formula, symmetry, case, functional, result
ordered Ba₀.₂₅Sr₀.₇₅O, "Cmmm, No. 65", "Li on the Sr site (Li_Sr), site 4f at 0.25 0.25 0.5", r2SCAN with HSE06 band edges, unpaired-electron count n_unp at a net charge of +1 0.00; unpaired-electron count n_unp at a net charge of 0 1; unpaired-electron count n_unp at a net charge of -1 0.00
Ba1 Cl1 S1 Tl1, "R3m, No. 160", -, r2SCAN+rVV10, "vacuum potential jump across the isolated layer 1.72 eV; single-layer thickness (outermost atoms, center to center) 4.96 angstrom; lattice strain on going from bulk to free-standing monolayer 0.0 %; d_interlayer (bulk) 7.67 angstrom; min. interlayer contact length 3.65 angstrom"
sillimanite (Al₂SiO₅), -, "Ti on the Al site (Ti_Al), site 4c at 0.15 0.25 0.36, in the growth that favours it most", r2SCAN with HSE06 band edges, charge-state +1 formation energy (EF at the VB maximum) -3.11 eV; charge-state 0 formation energy (EF at the VB maximum) 1.32 eV; charge-state -2 formation energy (EF at the VB maximum) 14.04 eV; charge-state -3 formation energy (EF at the VB maximum) 21.61 eV
(110)-oriented ordered CdTe₀.₅Se₀.₅ surface, "I4̄2d, No. 122", "top layer Cd, then TeSe", r2SCAN+rVV10, surface formation energy 0.41 J/m²
(100)-oriented Cr1 Li1 O7 P2 surface, "P2₁, No. 4", "top layer O, then O, from the bulk band edges", HSE, ionization potential 9.08 eV
Ca1 O2, "C2/c, No. 15", "F on the O site (F_O), in equilibrium with the phases into which the crystal would decompose", r2SCAN with HSE06 band edges, charge-state +1 formation energy (EF at the VB maximum) 0.60 eV; charge-state 0 formation energy (EF at the VB maximum) 0.86 eV; charge-state -1 formation energy (EF at the VB maximum) 2.80 eV
CuMnTe4, P2/m, "(001) surface, ending in Te over Cu and, on the other side, ending in Te over Mn", r2SCAN+rVV10, surface energy γ̄ (mean of top and bottom surfaces) 0.47 J/m²; azimuthally averaged mean surface stress (tensile > 0) 0.1 N/m
4H-SiC, -, Ga–F complex (Ga_Si–Fᵢ), HSE, transition level (-2/0) above Ev 1.37 eV; transition level (-2/0) below Ec 1.77 eV